Task: estimate the DFT (r2SCAN) result for AgZn2GaTe4 (Pmn21, orthorhombic).
Answer: formation energy from the elements -0.45 eV per atom

Q: What does DFT (r2SCAN) give for Cr2TeS2 (P-1)?
A: The formation energy from the elements is -0.79 eV per atom.

Task: estimate the r²SCAN+U result for KNiO2 (P212121, orthorhombic).
Answer: formation energy from the elements -1.20 eV per atom

Q: What does DFT (r2SCAN) give for EuBeGe (P63/mmc, hexagonal)?
A: The formation energy from the elements is -0.55 eV per atom.

Task: estimate the DFT (r2SCAN) result for LiP (Pna21, orthorhombic).
Answer: formation energy from the elements -0.55 eV per atom

Q: What does HSEsol give for Rb2Pd3S4 (P6222, hexagonal)?
A: The formation energy from the elements is -0.91 eV per atom.

Task: estimate the DFT (r2SCAN) result for SrTc2O6 (P-31m, trigonal).
Answer: formation energy from the elements -2.01 eV per atom

Q: What does DFT (PBE) give for LaRh3 (R-3m, rhombohedral)?
A: The formation energy from the elements is -0.51 eV per atom.

Q: What does r²SCAN+rVV10 give for PtS2O7 (Pnc2, orthorhombic)?
A: The formation energy from the elements is -1.02 eV per atom.

Task: estimate the DFT (r2SCAN) result for LaEuScZrO6 (Pc, monoclinic).
Answer: formation energy from the elements -3.69 eV per atom

Task: estimate the r²SCAN+U+rVV10 result for CuVBr3 (Cmcm, orthorhombic).
Answer: formation energy from the elements -0.74 eV per atom

Q: What does r²SCAN+U+rVV10 give for Rb2WBr6 (P4/mnc, tetragonal)?
A: The formation energy from the elements is -1.29 eV per atom.
When Rb2WBr6 (Fm-3m) is measured, the formation enthalpy is -1106 kJ/mol (single crystal, 298 K).

Task: estimate the r²SCAN+rVV10 result for BiBeCl5 (C2/c, monoclinic).
Answer: formation energy from the elements -1.39 eV per atom

Task: estimate the DFT (r2SCAN) result for Y3Mn3In2Ga (P-62m, hexagonal).
Answer: formation energy from the elements -0.42 eV per atom

Q: What does DFT (PBE) give for D019 YMg3 (P63/mmc, hexagonal)?
A: The formation energy from the elements is -0.09 eV per atom.

Q: What does DFT (r2SCAN) give for FeOsTe4 (P2/m)?
A: The formation energy from the elements is -0.10 eV per atom.